First-principles data

Formula & Symmetry & Functional & Result \\
\hline
tetragonal spinel lithium zinc niobate & - & r2SCAN & NLO coefficient d$_{powder}$ 0.00 pm/V; largest second-harmonic generation d coefficient for all-parallel polarisations 0.00 pm/V \\
sodium peroxide & P-62m, #189 & r2SCAN & NLO coefficient d$_{powder}$ 0.22 pm/V; largest second-harmonic generation d coefficient for all-parallel polarisations 0.32 pm/V; Miller's rule coefficient Δ 0.087 pm/V \\
AsTeSe$_2$ & P1, #1 & r2SCAN & NLO coefficient d$_{powder}$ 47.9 pm/V; largest second-harmonic generation d coefficient for all-parallel polarisations 81.7 pm/V; Miller's rule coefficient Δ 0.133 pm/V \\
nickel dioxide & P6$_3$mc, #186 & r2SCAN & NLO coefficient d$_{powder}$ 5.19 pm/V; largest second-harmonic generation d coefficient for all-parallel polarisations 6.03 pm/V; Miller's rule coefficient Δ 0.006 pm/V \\
tetragonal arsenic pentoxide & - & r2SCAN & NLO coefficient d$_{powder}$ 0.00 pm/V; largest second-harmonic generation d coefficient for all-parallel polarisations 0.00 pm/V \\
C6H8BKN4 & Cmc21 & r2SCAN & NLO coefficient d$_{powder}$ 0.23 pm/V; largest second-harmonic generation d coefficient for all-parallel polarisations 0.55 pm/V; Miller's rule coefficient Δ 0.059 pm/V \\
Mg$_2$InSbO$_6$ & R3, #146 & r2SCAN & NLO coefficient d$_{powder}$ 2.10 pm/V; largest second-harmonic generation d coefficient for all-parallel polarisations 3.60 pm/V; Miller's rule coefficient Δ 0.106 pm/V \\
GeSiS$_4$ & I-4, #82 & r2SCAN & NLO coefficient d$_{powder}$ 17.3 pm/V; largest second-harmonic generation d coefficient for all-parallel polarisations 23.6 pm/V; Miller's rule coefficient Δ 0.241 pm/V \\
BaLaON & Pca21 & r2SCAN & NLO coefficient d$_{powder}$ 11.9 pm/V; largest second-harmonic generation d coefficient for all-parallel polarisations 18.0 pm/V; Miller's rule coefficient Δ 0.195 pm/V \\
CuGaSiSe$_4$ & I-4, #82 & r2SCAN & NLO coefficient d$_{powder}$ 37.8 pm/V; largest second-harmonic generation d coefficient for all-parallel polarisations 51.7 pm/V; Miller's rule coefficient Δ 0.141 pm/V \\
6H-cadmium iodide & P3m1, #156 & r2SCAN & NLO coefficient d$_{powder}$ 1.59 pm/V; largest second-harmonic generation d coefficient for all-parallel polarisations 1.90 pm/V; Miller's rule coefficient Δ 0.028 pm/V \\
barium aluminate & P6$_3$22, #182 & r2SCAN & NLO coefficient d$_{powder}$ 0.00 pm/V; largest second-harmonic generation d coefficient for all-parallel polarisations 0.00 pm/V \\